Simulation summary

We ran optB86b-vdW on InAl2P3 (C2/m) (at 1.5 GPa) and found that its computed band gap is 0.54 eV.
When CsPtO6I (P312) is calculated with PBEsol, the static dielectric constant is 7.4.
We ran PBEsol on In₃Ni₄MgCa₂ (P4̄m2, tetragonal) and found that its electronic density of states near the Fermi level (within about 0.2 eV) is 0.608 states/eV per atom.
When EuIn2 (Imma) is calculated with r2SCAN, the Voigt-Reuss-Hill Poisson ratio ν_VRH is 0.251, the isotropic aggregate VP is 3.183 km/s, the polycrystalline shear wave velocity is 1.834 km/s and the elastic-constant Debye temperature TD is 199.2 K.
When CrTiAs₂ (Pmc2₁, orthorhombic) is calculated with r2SCAN (remark: doubtful), the formation enthalpy is -0.72 eV per atom.
We ran r²SCANh on HfAg₂SO₆ (Fm3̄m, cubic) and found that its volume per atom is 10.3 Å³/atom.
When SrCaPdNiAs4 (P1) (+1% uniaxial strain along [100]) is calculated with MS-PBEl, the computed band gap is 0.00 eV.
We ran r2SCAN on LaIr2Sn2 (I4/mmm) and found that its computed band gap is 0.00 eV.
When ordered Ga₀.₂Al₀.₈As (I4̄m2, tetragonal) (-1% uniaxial strain along [110]) is calculated with PBEsol, the volume per atom is 22.8 Å³/atom.
When Au7Ag2 (P-31m) is calculated with LDA, the electronic density of states near the Fermi level (within about 0.2 eV) is 0.253 states/eV per atom.
We ran HSE12s on TiCuAl (Imma) and found that its electronic density of states near the Fermi level (within about 0.2 eV) is 0.374 states/eV per atom, its DOS spin polarization near EF is 7.96 % and its max. atomic spin moment ms is 1.248 μB.
When Ga6AsP5 (C222) is calculated with evGW@r²SCAN, the computed band gap is 2.14 eV.
When Pt₃Co₄ (I4/mmm, tetragonal) is calculated with r²SCAN+SOC, the electronic density of states near the Fermi level (within about 0.2 eV) is 0.882 states/eV per atom, the max. atomic spin moment ms is 2.029 μB and the magnitude of the largest atomic orbital magnetic moment is 0.079 μB.
We ran PBEsol on Al3As2Sb (Immm) and found that its bulk elastic modulus is 79 GPa.
When Ir2CoAl2 (I4/mmm) is calculated with r2SCAN, the formation enthalpy is -0.46 eV per atom.
When Al₄Ni₃Ru₂W (P4mm, tetragonal) is calculated with SevenNet-0 (machine-learned potential), the elastic stiffness constant C44 is 72.41 GPa, the Voigt-Reuss-Hill Poisson ratio ν_VRH is 0.392, the isotropic aggregate VP is 5.633 km/s, the polycrystalline shear wave velocity is 2.373 km/s and the elastic-constant Debye temperature TD is 339.8 K.